HSE06 gives a pair made of Li on the Ga site and Sc on the Ga site in wurtzite gallium nitride [P6$_3$mc, no. 186] (charge -1, spin 1/2, about C1 symmetry, nucleus: Sc with 4 N at 1.99 to 2.11 Å, part of the defect, 4.65 Å from the atom with the most spin) (remark: transition-metal guests' couplings missed their lab check) a ⁴⁵Sc HFC principal component A$_{ii}$ (smallest by absolute value) of -0.17 MHz, a ⁴⁵Sc A-tensor principal component of intermediate magnitude of 0.32 MHz, a largest-magnitude principal value of the ⁴⁵Sc hyperfine tensor of 1.95 MHz and a core-polarization contribution to the ⁴⁵Sc isotropic hyperfine coupling constant of -0.21 MHz.

HSE06 predicts that a pair made of Sc on the Hf site and Sc on the Hf site in ordered Hf$_{0.5}$Zr$_{0.5}$O$_2$ [Pc, no. 7] (polar orthorhombic phase, Hf and Zr in alternate (001) planes, charge -1, spin 1/2, about C1 symmetry, nucleus: Sc with 7 O at 2.11 to 2.31 Å, part of the defect, 2.15 Å from the atom with the most spin) (remark: transition-metal guests' couplings missed their lab check; this charge is never the stable one) has a ⁴⁵Sc HFC principal component A$_{ii}$ (smallest by absolute value) of -15.6 MHz, a ⁴⁵Sc A-tensor principal component of intermediate magnitude of -15.9 MHz, a largest-magnitude principal value of the ⁴⁵Sc hyperfine tensor of -16.7 MHz and a core-polarization contribution to the ⁴⁵Sc isotropic hyperfine coupling constant of 1.55 MHz.